| formula | case | method | remark | result |
|---|---|---|---|---|
| wurtzite AlN with Y on 8.33% of the cation sites | stress-free, one quasi-random Al44Y4N48 cell, lowest unconstrained path found for polarization reversal in 48 formula units | r2SCAN | not checked against measurements | transition-state energy for polarization switching, relative to the initial polar state 71.0 meV per formula unit |
| splitting of chemisorbed CH₂ into adsorbed CH and a hydrogen adatom on Si-terminated Mo₅Si₃(110) | - | RPBE//rev-vdW-DF2 | not checked against measurements | energy change of the surface reaction, each species adsorbed on its own -0.02 eV |
| aqueous reaction Si(NH₂)₂NH(SiH₂NH)₂ (ring cluster model of silicon nitride) + OH⁻ with Si–N cleavage at Si(NH₂)₂-NH | 3 extra explicit H2O, [etchant] = 1 M, associative pathway | LC-ωPBE-D3(BJ)/SMD//B3LYP-D4 | this method missed its lab check | ΔGRC relative to isolated reactants (T = 25 °C) 34.0 kJ mol⁻¹; G_rel of the 1st TS (forming Si–O bond, 25 °C, zero at separated reactants) 65.9 kJ mol⁻¹; relative free energy ΔG of the adduct IM1 at 25 °C (separated reactants taken as zero) 39.1 kJ mol⁻¹; relative Gibbs energy of TS2 (hydrogen transfer, 25 °C, separated reactants as zero) 55.6 kJ mol⁻¹; free energy of intermediate 2 (an adduct) with respect to the isolated reactants at 25 °C 23.8 kJ mol⁻¹; ΔG(INT3, adduct) vs. separated reactants at 25 °C 65.4 kJ mol⁻¹ |
| SiF/Ir(211) | - | rev-vdW-DF2 | this method missed its lab check | energy of formation from HF(g), SiH₄(g) and H₂(g) -4.03 eV |
| Au adatom on free-standing 1H-WSe₂ monolayer with a WSe_3 vacancy cut from the upper face, one W removed with three of its Se neighbours | - | rev-vdW-DF2 on r²SCAN+rVV10 geometries | the same calculation in r2SCAN+rVV10 missed its lab check | maximum binding energy over all sites, relative to the free atom (positive = bound) 3.21 eV; ETS (through-sheet penetration, free atom = 0) -2.89 eV; energy at the most stable site relative to an adatom on the pristine sheet -2.35 eV; energy of the penetration transition state referenced to the adatom on the pristine sheet -2.03 eV |
| Si3Ge (P-4m2) with B on 2.08% of the Ge sites (2.5×10²⁰ cm⁻³) | ordered alloy, periodic array of neutral dopants, at the undoped r2SCAN lattice, no spin-orbit coupling | LAK on r²SCAN geometries | not checked against measurements | energy of the conduction valley at 0.33 of the way from Γ to Z relative to the band edge (undoped host) 0.156 eV; change on doping in the energy of the conduction valley at 0.33 of the way from Γ to Z relative to the band edge -0.005 eV |
| thermal atomic layer deposition of Ru on Ru(101̄5) using Ru(EtCp)2 and HCOOH | doses: 10 Pa for 2 s then 100 Pa for 10 s, with 5 s purges | a mean-field microkinetic model on RPBE//rev-vdW-DF2 (worse than guessing on published processes) | this model missed its lab check; every site acts as a step edge in the model; the precursor already loosens a ligand as it lands; the model has no sink for the precursor's carbon, so any that stays limits growth; self-limited growth | net Ru GPC at 400 °C 0.21 atoms/nm² |
| gas-phase electron-impact dissociative ionization e + SiHFClI → SiHFCl⁺ + I + 2e | - | ωB97M-V//ωB97X-D3(BJ) | not checked against measurements | thermochemical onset at 0 K 11.15 eV |
| amorphous SiBCN with 8% H (modelled as Si28B24N54C8H10) | reaction Si-C + H2O → Si-OH + H-C of one molecule with one Si-C bond, at one 1.93 Å bond picked for a low transition state, with the attacked Si bonded to 3 N and 1 C, and the leaving C to 2 B and 2 Si at angles of 95°, 112° and 129° to the bond, in the product | r²SCAN+rVV10 | the glass is a bond-switching model | Si–C distance for the scissile bond (attacked to departing atom) 3.04 Å; distance of the molecule's oxygen atom from the attacked silicon atom 1.65 Å; separation between the incoming molecule's O and the transferred H 1.97 Å; C(leaving)–H(transferred) distance 1.09 Å |
| organosilicate glass (SiCOH) with CH2 as a quarter of its bridges (modelled as Si32C16O48H32) | one Xe atom, at one cell's bottleneck, in a ring of 11 Si, 3 C and 8 O atoms, centred 1.23 Å from the nearest atom of the undisturbed glass, closest contact Xe to H 2.44 Å | transition-state theory on r²SCAN+rVV10 | not checked against measurements; the glass is a bond-switching model; may hold only below about 10^4 Pa; uncertain by an order of magnitude or more; a real film may be far more permeable | decimal logarithm of the permeability P (mol m⁻¹ s⁻¹ Pa⁻¹) of that simulation cell in the dilute-gas limit at 25 °C -55.1 |
| the gas-phase reaction SbH2Ph → SbH2 + Ph | - | a collision-limit estimate on ωB97M-V//PBE0-D3(BJ) | not checked against measurements | log10 k∞ (s⁻¹), upper bound, 200 °C -12.8; log10 k∞ (s⁻¹), upper bound, 300 °C -7.5; log10 k∞ (s⁻¹), upper bound, 400 °C -3.8 |
| a vacancy of Ta in amorphous Cu50Ta50 | mean over sites | r2SCAN | not checked against measurements; a learned potential made the glass; only 2 sites gave a value; sites were chosen for an easy hop of the host's atom | Ta–vacancy exchange barrier for a neighbouring Ta atom 0.42 eV |
| the gas-phase dissociative ionization e⁻ + GeMe3(CH2Ph) → GeMe3⁺ + CH2Ph + 2 e⁻ | - | r²SCAN-D4//ωB97X-D3(BJ) | not checked against measurements | thermochemical onset at 0 K 9.04 eV |
| F_O in amorphous In-Zn oxide (In:Zn = 1:1) | averaged over 3 defect sites whose anion is coordinated to 1 In and 2 Zn, electron chemical potential at the CBM, atomic reservoirs ½F₂ and ½O₂ | HSE06 | a learned potential made the glass; not checked against measurements; some sites trap no further electrons | defect formation energy, q = +1 -1.16 eV |
| aqueous cleavage of the Sn-O bond of Sn(OH)3-OZn(OH)(H2O)2 (a cluster model of an oxide of In, Ga, Zn or Sn, such as IGZO or ITO) by F⁻ | pathway with the entering group first bound to the metal, at 1 M etchant with 3 more explicit waters | r²SCAN-D4/SMD//B3LYP-D4 | this method missed its lab check; includes the metal's uptake of water; the metal may hold too few waters; forms with a further bridge, which can be much lower, were left out | ΔGRC relative to isolated reactants (T = 25 °C) -94.1 kJ mol⁻¹; G_rel of the 1st TS (forming Sn–F bond, 25 °C, zero at separated reactants) -55.0 kJ mol⁻¹; ΔG of the intermediate vs. separated reactants (bond intact, new ligand other than H2O on the metal, 25 °C) -109.7 kJ mol⁻¹; relative free energy of TS2 at 25 °C (Sn-O cleavage, separated reactants taken as zero) -53.8 kJ mol⁻¹; Gibbs energy ΔG of the post-reactive complex relative to the reactants at infinite separation (25 °C) -96.2 kJ mol⁻¹ |
| W-doped polar orthorhombic (Pca2_1) HfO₂ with W on 6.25% of the cation sites and compensating vacancies on 3.12% of the cation sites | zero stress, single Hf₂₉W₂O₆₄ SQS cell, homogeneous polarization switching with polar and spacer layers interchanged | r2SCAN | the same calculation in r2SCAN+rVV10 missed its lab check; real films switch at far lower fields | Ec,int from the path's maximum slope, forward direction 18.9 MV/cm; Ec (intrinsic, max. path slope, backward) 13.9 MV/cm |
| aqueous oxidation of the Ge-Ge bond of GeH(GeH3)(SiH3)-GeH3 (a cluster model of SiGe) by HO2⁻ | etchant conc. 1 M, single-step oxidation, 3 added explicit H₂O | LC-ωPBE-D3(BJ)/SMD//B3LYP-D4 | this method missed its lab check; the change with temperature is unreliable; ωB97M-V's barriers for Ge and SiGe are far above those from measured etch rates | log10 of the Eyring rate constant per bond (s⁻¹) at 80 °C and 1 M etchant -11.1 |
| isolated neutral H–Al atom pair | lowest-energy spin-unrestricted solution found | scalar-relativistic ωB97M-V | unlike r2SCAN's | N↑ − N↓ at 0.5 Å separation 0.00 |
| Al(C2H5)2(EtCp) adsorbed on Al/Ir-terminated IrAl(110) | - | RPBE//rev-vdW-DF2 | the same calculation in rev-vdW-DF2 missed its lab check | adsorption energy ΔE_ads (exothermic negative) -0.95 eV; formation energy (reference species: Al(s), CH₄(g), H₂(g)) 10.29 eV |
| amorphous InGaZnO₄ (a-InGaZnO₄) | Ga atom (bonded to 4 O; 3.61 Å from the defect) at interstitial H (charge -1; as H on metal; nearest metals In at 1.7 Å, Ga at 1.9 Å, Ga at 2.9 Å, In at 3.4 Å and In at 3.5 Å) | HSE06 on r²SCAN geometries | such values missed their lab check; a learned potential made the glass; usually not the lowest form at this charge; the sign means little, as η is near 1 | ⁷¹Ga quadrupolar coupling constant C_Q 17.0 MHz |
| Si_2O≡Si dangling bond near the Si(001)/HfO₂ interface | 0.4 Å into the Si from interface 1, the upper (001) face of Si against HfO2, total charge 0, reaction: Si• + HF → Si-F + H | r2SCAN | one path at one site in one model; the released atom ends up bonded, not free; an end point may not be fully relaxed; more than one step, with one saddle converged; the reactants have a lower arrangement; only H's modes are counted; not checked against measurements | ΔZPE of the forward barrier for H -0.029 eV; zero-point energy contribution to the forward reaction barrier for deuterium -0.020 eV; ΔE_ZPE,rev (H) 0.074 eV; zero-point correction to the reverse barrier with deuterium 0.052 eV; ΔZPE of reaction for H -0.102 eV; ZPE correction to ΔE_rxn with D in place of H -0.072 eV |
| H-covered Si(111) | reaction SiHCl(g) + H* → SiH2Cl* (insertion in a surface bond) at a surface Si atom, 1.15 nm² cell | r²SCAN+rVV10 | its k-points omit Γ, so the gap may be too wide | vacuum-referenced highest occupied level of the unreacted slab -5.00 eV; position of the initial slab's lowest empty electronic state relative to E_vac -3.74 eV |
| gas-phase reaction P(NMe2)2 → P(NMe2) + NMe2 | - | PBE0-D3(BJ) | not checked against measurements | enthalpy of bond dissociation at 298 K 267.1 kJ mol⁻¹; reaction entropy ΔSr (298 K, 1 bar) 165 J/(mol K) |
| 4H-SiC | O-O pair (O_C–Oᵢ), 4H polytype, charge +2, Cs symmetry, local vibrational mode: the highest of 2, an asymmetric C-O-Si stretch | r2SCAN | - | harmonic isotopic frequency shift on replacing ¹⁶O with ¹⁸O at both O sites of the defect -45.8 cm^-1 |